Calculated properties

Formula & Symmetry & System & Method & Result \\
\hline
L21 NbRu$_{2}$Al & - & at a pressure of 1.5 GPa & RPBE & mean density of states in a window of roughly ±0.2 eV centred on E$_{F}$ 0.072 states/eV per atom \\
Sn$_{3}$SiC$_{4}$ & P$\bar{4}$3m & - & GGA-PBE & calculated band gap 1.67 eV \\
TbGdPt$_{2}$Si$_{4}$ & Immm & - & PBE+U & heat of formation -0.96 eV atom⁻¹ \\
Sn$_{4}$C$_{9}$Si$_{3}$ & P3m1 & at a pressure of 6 GPa & rVV10 & a 2.948 Å; unit-cell edge length c 26.59 Å; mass density 5.537 g/cm^3; average nearest-neighbor distance ⟨d$_{NN}$⟩ 1.865 Å; smallest first-neighbour distance of carbon 1.540 Å; longest C bond length in the first coordination shell 2.196 Å \\
Ta$_{2}$CuAl & Pmmm & - & r²SCAN & mean density of states in a window of roughly ±0.2 eV centred on E$_{F}$ 0.469 states/eV per atom \\
graphane (CH) & P$\bar{3}$m1 & - & rev-vdW-DF2 & average volume per atom 6.4 Å^3/atom \\
AuCuSn$_{2}$ & P3m1 & uniaxial strain ∥ [0001]: +2%, transverse dimensions constant & GGA-PBEsol & mean density of states in a window of roughly ±0.4 eV centred on E$_{F}$ 0.337 states/eV per atom \\
SiSe$_{2}$ & C2 & - & r²SCAN & hole effective mass (harmonic mean over directions) 1.183 m₀ \\
InPO$_{4}$ & Pnma & uniaxial strain ∥ [010]: +2.4%, transverse dimensions constant & r²SCAN & energy difference ΔE with respect to the unstrained lattice 3.151 meV/atom; applied uniaxial stress (σ > 0 for tension) 3.948 GPa \\
CaPbF$_{4}$ & R$\bar{3}$m & +2% (0001) biaxial strain, out-of-plane dimension fixed & HSE06@PBE & calculated minimum direct band gap 6.271 eV \\
Zr$_{3}$InN$_{4}$ & Pm$\bar{3}$m & - & LDA & mean density of states in a window of roughly ±0.2 eV centred on E$_{F}$ 0.301 states/eV per atom \\
NiAs-type TiTe & - & - & LDA & heat of formation -0.70 eV atom⁻¹ \\